DFT results

1. Cu (111), bare, reaction Si(OH)(OtBu)3 → C12H27O4Si* + H* (by O-H scission; Si(OH)(OtBu)3 = tris(tert-butoxy)(hydroxy)silane), 1.48 nm² cell: r2SCAN+rVV10 (remark: this method missed its lab check on barriers) activation barrier (from the adsorbed state) 0.89 eV, transition-state energy (relative to the separated reactants) -0.41 eV
2. Ru (0001), bare, tris(acetylacetonato)rhodium adsorbed, 1.57 nm² cell: optB88-vdW//r2SCAN+rVV10 (remark: not checked against measurements; crowded by its periodic images; the adsorbed molecule has a nearly broken bond) molecular adsorption energy (negative if bound) -3.39 eV
3. pristine TiN(100), reaction [C6H6N]* + Ru(EtCp)(NC4H4) → EtCp* + [C6H6N]Ru(NC4H4) (Ru(EtCp)(NC4H4) = (ethylcyclopentadienyl)(pyrrolyl)ruthenium) at a full inhibitor layer of aniline (bound by aniline → C6H6N* + ½ H2; 4.5 per nm²), 1.78 nm² cell, gas at 10 Pa: transition-state theory on rev-vdW-DF2//r2SCAN+rVV10 (remark: not checked against measurements; from a constrained structure, not a true saddle; its electronic state is in doubt; the final products' energy is unknown; with estimated vibrations) log10 of the net rate per site in s⁻¹, ignoring competing reactions (150 °C) -75.3, log10 of the net rate per site in s⁻¹, ignoring competing reactions (250 °C) -61.1, log10 of the net rate per site in s⁻¹, ignoring competing reactions (350 °C) -51.4
4. hydroxylated α-cristobalite SiO2(101) (4.9 single silanols/nm²), reaction O-H* + MoCl5 → O-MoCl4* + HCl at a full inhibitor layer of (dimethylamino)trimethylsilane (bound by SiMe3(NMe2) + H* → SiC3H9* + C2H7N; 2.5 per nm²), less one molecule per cell,, 1.63 nm² cell: optB88-vdW//r2SCAN+rVV10 (remark: not checked against measurements) reaction energy (from the separated reactants to the adsorbed products) -0.61 eV, reaction energy (from the separated reactants to the separated products) -0.56 eV
5. amorphous WO3 with 4.1 OH per nm² (a model of tungsten's native oxide), reaction MoCl5 → MoCl4* + Cl* at a full inhibitor layer of 3-hexyne (bound by hexyne + H* → C6H11*; 2.7 per nm²), less one molecule per cell,, 1.46 nm² cell, gas at 10 Pa: transition-state theory on r2SCAN+rVV10 (remark: not checked against measurements; one patch of a glass that a learned potential made; the product can fall back, so it assumes a further step that takes 1 s; with estimated vibrations) log10 of the net rate per site in s⁻¹, ignoring competing reactions (250 °C) -3.5, log10 of the net rate per site in s⁻¹, ignoring competing reactions (400 °C) -5.8, log10 of the net rate per site in s⁻¹, ignoring competing reactions (550 °C) -7.1
6. Cu2O(100) with 5.6 bridging OH per nm² (a model of copper's native oxide), carrying the product of O-H* + Mo(NtBu)2(NMe2)2 → O-Mo(NtBu)2(NMe2)* + HNMe2, reaction Mo(NtBu)2(NMe2)* + H2 → MoH(NtBu)(NHtBu)(NMe2)*, 1.43 nm² cell, gas at 10 Pa: transition-state theory on optB88-vdW//r2SCAN+rVV10 (remark: not checked against measurements; a higher saddle may lie on the way; the product can fall back, so it assumes a further step that takes 1 s; with estimated vibrations) log10 of the net rate per site in s⁻¹, ignoring competing reactions (150 °C) -16.1, log10 of the net rate per site in s⁻¹, ignoring competing reactions (250 °C) -15.3, log10 of the net rate per site in s⁻¹, ignoring competing reactions (350 °C) -14.7, log10 of the net rate per site in s⁻¹, ignoring competing reactions (450 °C) -14.3
7. adsorbate-free amorphous HfO2, reaction [C2H6N]* + Ru(tmm)(CO)3 → [C2H6N]Ru(tmm)(CO)2* + CO (Ru(tmm)(CO)3 = tricarbonyl(trimethylenemethane)ruthenium) at a full inhibitor layer of (dimethylamino)trimethylsilane (bound by SiMe3(NMe2) → SiC3H9* + C2H6N*; 0.8 per nm²), 1.19 nm² cell, gas at 10 Pa: transition-state theory on HSE06-D3(BJ)//r2SCAN+rVV10 (remark: not checked against measurements; an unconfirmed saddle; one patch of a glass that a learned potential made; with estimated vibrations) log10 of the net rate per site in s⁻¹, ignoring competing reactions (150 °C) -16.0, log10 of the net rate per site in s⁻¹, ignoring competing reactions (250 °C) -13.1, log10 of the net rate per site in s⁻¹, ignoring competing reactions (350 °C) -11.1
8. bare NiSi(010), in the setting Pnma, whose b is the shortest axis, reaction Hf(NEtMe)4 → HfC9H24N3* + C3H8N* (Hf(NEtMe)4 = tetrakis(ethylmethylamido)hafnium), 2.26 nm² cell: optB88-vdW//r2SCAN+rVV10 (remark: not checked against measurements; the slab has a lower form) reaction energy (from the separated reactants to the adsorbed products) -2.94 eV
9. Mo(110), with half a layer of O in threefold hollows (2×1), MoO2Cl2 adsorbed on a full inhibitor layer of aniline (bound by aniline → C6H6N* + ½ H2; 3.9 per nm²), less one molecule per cell,, 1.82 nm² cell: transition-state theory on optB88-vdW//r2SCAN+rVV10 (remark: not checked against measurements; with estimated vibrations) Arrhenius activation energy of molecular desorption (400 °C) 1.76 eV, log10 of the rate constant of molecular desorption in s⁻¹ (250 °C) 0.8, log10 of the rate constant of molecular desorption in s⁻¹ (400 °C) 4.6, log10 of the rate constant of molecular desorption in s⁻¹ (550 °C) 7.0
10. bare Pt(111), reaction C4H7O* + H2 → butanal + H* at a full inhibitor layer of butanal (bound by butanal → C4H7O* + ½ H2; 5.4 per nm²), 1.67 nm² cell: optB88-vdW//r2SCAN+rVV10 (remark: r2SCAN+rVV10 missed its lab check on layers' densities and losses) reaction energy (from the separated reactants to the separated products) 0.74 eV
11. amorphous Ta2O5 with 4.7 OH per 100 Å² of surface, reaction O-H* + MoCl5 → O-MoCl4* + HCl at a full inhibitor layer of trimethoxy(propyl)silane (bound by Si(nPr)(OMe)3 + H* → SiC5H13O2* + CH4O; 1.6 per nm²), 1.27 nm² cell: r2SCAN+rVV10 (remark: not checked against measurements; one patch of a glass that a learned potential made; the slab has a lower form) transition-state energy (relative to the separated reactants) 0.07 eV, activation barrier (from the adsorbed state) 1.26 eV, shift of the transition-state energy by the inhibitor (inhibited less uninhibited surface, each at its best site) 2.21 eV, reaction energy (from the separated reactants to the separated products) -0.28 eV
12. amorphous-like RuO2 layer on Ru(0001) with 3.8 surface OH per nm² (modelling Ru's native oxide), reaction O-H* + Ti(NMe2)4 → O-Ti(NMe2)3* + HNMe2 (Ti(NMe2)4 = tetrakis(dimethylamido)titanium), 1.57 nm² cell, gas at 10 Pa: transition-state theory on r2SCAN+rVV10 (remark: this method missed its lab check on sticking probabilities; a structure isn't fully relaxed; includes a change of the surface's moments; includes a rearrangement of the surface; its electronic state is in doubt; one patch of a glass that a learned potential made) log10 of the net rate per site in s⁻¹, ignoring competing reactions (150 °C) 4.2, log10 of the net rate per site in s⁻¹, ignoring competing reactions (250 °C) 4.2, log10 of the net rate per site in s⁻¹, ignoring competing reactions (350 °C) 4.1, log10 of the net rate per site in s⁻¹, ignoring competing reactions (450 °C) 4.1
13. amorphous MoO3 with 4.1 OH per nm² (a model of molybdenum's native oxide), carrying the product of O-H* + Mo(NMe2)4 → O-Mo(NMe2)3* + HNMe2, reaction Mo(NMe2)3* + H2 → MoH(NMe2)2* + HNMe2, 1.46 nm² cell, gas at 10 Pa: transition-state theory on HSE06-D3(BJ)//r2SCAN+rVV10 (remark: not checked against measurements; a spin crossing wasn't calculated; its electronic state is in doubt; one patch of a glass that a learned potential made; the precursor's own reaction is doubtful) log10 of the reverse rate constant in s⁻¹ (250 °C) 4.2, log10 of the reaction probability per collision (250 °C) -10.8
14. hydroxylated monoclinic ZrO2(-111), with 4.5 bridging OH per nm², carrying the product of Ru(C6H6)(chd) → Ru(C6H6)* + chd, reaction Ru(C6H6)* + H2 → Ru(H2)* + C6H6 (with the co-reactant's H-H bond parted), 1.33 nm² cell, gas at 10 Pa: transition-state theory on HSE06-D3(BJ)//r2SCAN+rVV10 (remark: not checked against measurements; a lower path may exist; the adsorbed product is no minimum) log10 of the net rate per site in s⁻¹, ignoring competing reactions (150 °C) -9.7, log10 of the net rate per site in s⁻¹, ignoring competing reactions (250 °C) -6.7, log10 of the net rate per site in s⁻¹, ignoring competing reactions (350 °C) -4.6, log10 of the net rate per site in s⁻¹, ignoring competing reactions (450 °C) -3.2
15. model of the native oxide film on cobalt, wurtzite CoO(0001) with bridging OH at a surface density of 5.7 nm⁻², reaction O-[C3H9Si]* + HfCl4 → O-HfCl3* + [C3H9Si]Cl at a full inhibitor layer of (dimethylamino)trimethylsilane (bound by SiMe3(NMe2) + H* → SiC3H9* + C2H7N; 2.8 per nm²), 1.40 nm² cell: rev-vdW-DF2//r2SCAN+rVV10 (remark: not checked against measurements; this method nearly closes the oxide's gap) transition-state energy (relative to the separated reactants) 1.01 eV, activation barrier (from the adsorbed state) 1.30 eV
16. amorphous Al2O3 surface with 7.2 OH per nm², after dissociative adsorption Ru(chd)(CO)3 → Ru(chd)(CO)2* + CO, H2 adsorbed, 1.11 nm² cell, gas at 10 Pa: transition-state theory on ωB97M-V//r2SCAN+rVV10 (remark: not checked against measurements; one patch of a glass that a learned potential made; the slab has a lower form) log10 of the equilibrium fractional coverage by the intact molecule, ignoring reactions (250 °C) -7.7
17. Rh (111), bare, tricarbonyl(trimethylenemethane)ruthenium adsorbed on a full inhibitor layer of aniline (bound by aniline → C6H6N* + ½ H2; 3.0 per nm²), less one molecule per cell,, 0.99 nm² cell, gas at 10 Pa: transition-state theory on rev-vdW-DF2//r2SCAN+rVV10 (remark: not checked against measurements; its electronic state is in doubt; r2SCAN+rVV10's magnetism here may be an artefact; with estimated vibrations) log10 of the equilibrium fractional coverage by the intact molecule, ignoring reactions (250 °C) -8.3
18. a-Si3N4 with 4.3 NH2/nm² and 4.3 NH/nm², H2O adsorbed on a full inhibitor layer of butanoic acid (bound by nPrCOOH + NH2* → C4H7O2* + NH3; 4.3 per nm²), 1.16 nm² cell: transition-state theory on HSE06-D3(BJ)//r2SCAN+rVV10 (remark: r2SCAN+rVV10 missed its lab check on layers' densities and losses; one patch of a glass that a learned potential made; the slab has a lower form) Arrhenius activation energy of molecular desorption (250 °C) 0.54 eV, log10 of the rate constant of molecular desorption in s⁻¹ (150 °C) 9.5, log10 of the rate constant of molecular desorption in s⁻¹ (250 °C) 10.7, log10 of the rate constant of molecular desorption in s⁻¹ (350 °C) 11.5, log10 of the rate constant of molecular desorption in s⁻¹ (450 °C) 12.1
19. W (110), bare, reaction C6H6N* + H2 → aniline + H* at a full inhibitor layer of aniline (bound by aniline → C6H6N* + ½ H2; 2.7 per nm²), 1.48 nm² cell: rev-vdW-DF2//r2SCAN+rVV10 (remark: r2SCAN+rVV10 missed its lab check on layers' densities and losses) activation barrier (from the adsorbed state) 0.81 eV, transition-state energy (relative to the separated reactants) 0.73 eV, largest barrier from a minimum on the path itself 1.90 eV, reaction energy (from the separated reactants to the adsorbed products) -0.27 eV, reaction energy (from the separated reactants to the separated products) 1.90 eV, desorption energy of the gaseous product 2.17 eV
20. Co (0001), bare, dichlorobis(cyclopentadienyl)hafnium adsorbed, 0.84 nm² cell: optB88-vdW//r2SCAN+rVV10 (remark: not checked against measurements; crowded by its periodic images; the adsorbed molecule has a nearly broken bond) molecular adsorption energy (negative if bound) -1.59 eV
21. dimerized Si(100)-(2×1) slab bearing one NH2 per dimer along one side of the row and one H per dimer along the other, tetrakis(dimethylamido)hafnium adsorbed on a full inhibitor layer of butanethiol (bound by BuSH + NH2* → C4H9S* + NH3; 3.4 per nm²), less one molecule per cell,, 1.18 nm² cell: r2SCAN+rVV10 (remark: not checked against measurements) molecular adsorption energy (negative if bound) -0.85 eV
22. pristine TiC(100), reaction [C4H9S]* + Ru(EtCp)2 → EtCp* + [C4H9S]Ru(EtCp) (Ru(EtCp)2 = bis(ethylcyclopentadienyl)ruthenium) at a full inhibitor layer of butanethiol (bound by BuSH → C4H9S* + H*; 2.5 per nm²), less one molecule per cell,, 1.21 nm² cell, gas at 10 Pa: transition-state theory on rev-vdW-DF2//r2SCAN+rVV10 (remark: not checked against measurements; no saddle was found; the products lie above the transition state; with estimated vibrations) log10 of the net rate per site in s⁻¹, ignoring competing reactions (150 °C) -20.4, log10 of the net rate per site in s⁻¹, ignoring competing reactions (250 °C) -15.7, log10 of the net rate per site in s⁻¹, ignoring competing reactions (350 °C) -12.5
23. hydrogen-terminated 4H-SiC(0001) surface with one H bonded to each topmost Si, reaction Si-H* + Ru(PhEt)(Et-chd) → Si-Ru(Et-chd)(PhEt·H)* (Ru(PhEt)(Et-chd) = (1-ethyl-1,4-cyclohexadiene)(ethylbenzene)ruthenium), 0.98 nm² cell: ωB97M-V//r2SCAN+rVV10 (remark: not checked against measurements; on the hexagonally stacked one of this polytype's two terraces) reaction energy (from the separated reactants to the adsorbed products) 1.81 eV
24. non-crystalline WO3 bearing 4.1 surface OH per nm² to mimic the native oxide of W metal in comparison with non-crystalline SiO2 bearing 4.1 surface OH per nm², initial uptake of tricarbonyl(1,3-cyclohexadiene)ruthenium with no inhibitor, precursor at 10 Pa: transition-state theory on rev-vdW-DF2//r2SCAN+rVV10 (no better than guessing on published processes) (remark: this method missed its lab check on sticking probabilities; first steps on ideal surfaces, not a film's selectivity; one patch of a glass that a learned potential made; the limits are for a further step that takes 1 s or no time; the slab has a lower form; this approach missed its lab check on selectivity; uptake on SiO2 may be too low; uptake on oxidised W may be too high) lower limit of log10 of the uptake rate on oxidised W over that on SiO2 (150 °C) -7.5, lower limit of log10 of the uptake rate on oxidised W over that on SiO2 (250 °C) -8.6, lower limit of log10 of the uptake rate on oxidised W over that on SiO2 (350 °C) -7.6, upper limit of log10 of the uptake rate on oxidised W over that on SiO2 (150 °C) 6.0, upper limit of log10 of the uptake rate on oxidised W over that on SiO2 (250 °C) 6.6, upper limit of log10 of the uptake rate on oxidised W over that on SiO2 (350 °C) 5.2
25. amorphous TiO2 with 4.1 OH per nm², carrying the product of O-H* + Ru(acac)3 → O-Ru(acac)2* + Hacac, reaction Ru(acac)2* + H2 → RuH(acac)* + Hacac, 1.46 nm² cell: r2SCAN+rVV10 (remark: not checked against measurements; one patch of a glass that a learned potential made; the precursor's own reaction is doubtful; the saddle covers only part of the step) activation barrier (from the adsorbed state) 1.46 eV, transition-state energy (relative to the separated reactants) 1.32 eV
26. pristine NiAl(110), reaction MoO2Cl2 → MoOCl2* + O* at a full inhibitor layer of aniline (bound by aniline → C6H6N* + ½ H2; 4.3 per nm²), 0.92 nm² cell, gas at 10 Pa: transition-state theory on r2SCAN+rVV10 (remark: not checked against measurements; from a constrained structure, not a true saddle; the inhibitors move aside, over an unknown barrier; the top may be a constrained point on the way into the layer; with estimated vibrations) log10 of the net rate per site in s⁻¹, ignoring competing reactions (250 °C) -8.5, log10 of the net rate per site in s⁻¹, ignoring competing reactions (400 °C) -6.7, log10 of the net rate per site in s⁻¹, ignoring competing reactions (550 °C) -5.5
27. bare C54 TiSi2(001) surface, H2 adsorbed on a full inhibitor layer of acetylacetone (enol) (bound by Hacac → C5H7O2* + H*; 2.6 per nm²), 1.57 nm² cell: r2SCAN+rVV10 (remark: this method missed its lab check on layers' densities and losses; the slab has a lower form) molecular adsorption energy (negative if bound) -0.06 eV
28. a-Si2N2O with NH2, OH and NH surface densities of 1.7, 3.4 and 3.4 nm⁻², reaction Ru(PhEt)(Et-chd) → Ru(PhEt)* + Et-chd (Ru(PhEt)(Et-chd) = (1-ethyl-1,4-cyclohexadiene)(ethylbenzene)ruthenium), 1.18 nm² cell: optB88-vdW//r2SCAN+rVV10 (remark: not checked against measurements; its edge-sharing tetrahedra may be unusually reactive; one patch of a glass that a learned potential made; the slab has a lower form) reaction energy (from the separated reactants to the separated products) 1.56 eV